DFT results

HfTi2SnO8 in Imm2 / MACE-MPA-0+D3(BJ) (machine-learned potential) / volume: 11.5 A^3/atom